Computed values

formula; case; functional; remark; average interatomic distance in the bonds that stretch [Å]; Cartesian force constant of the bonded pair projected onto the bond axis [eV/Å²]; assigned motion's contribution to the vibrational band [%]
α-cristobalite SiO2(101) with 4.9 single silanols per nm²; "band of the Si-O stretch of O bonded to Hf and Si (mixed with the O-C stretch of CH3 bonded to O; one mode per cell) at the reacting site after the step O-H* + Hf(OMe)4 → O-Hf(OMe)3* + MeOH, 1.6 nm² cell"; r²SCAN+rVV10; the product may have lower forms; 1.603; 27.4; 46